{"compound": "amorphous oxide with a metal composition of In:Ga:Zn = 1:3:2", "system": "O atom (bonded to 1 In, 2 Ga and 1 Zn; 3.05 Å from the defect) at an O vacancy (charge 0; the missing O was bonded to 1 In and 2 Zn; nearest metals Zn at 1.8 Å, In at 1.8 Å, Zn at 1.8 Å, In at 3.4 Å and In at 3.4 Å)", "method": "DFT-r2SCAN", "remark": "not checked against measurements; a learned potential made the glass; with the core hole its sign may differ", "O 1s BE shift (initial state only) vs. mean O BE of the defect-free film [eV]": 0.19, "ΔE_B(O 1s, initial state) with respect to the same site in the defect-free cell [eV]": 0.04}